MACE-MPA-0 (machine-learned potential) predicts that CsLiNb2O6 (P4/mmm) has a C44 of 69.47 GPa, a Poisson's ratio νH in the Hill approximation of 0.267, a longitudinal wave velocity of the polycrystalline aggregate of 7.347 km/s, a S-wave velocity of the polycrystalline material of 4.145 km/s and a Debye temperature (elastic) of 575.3 K.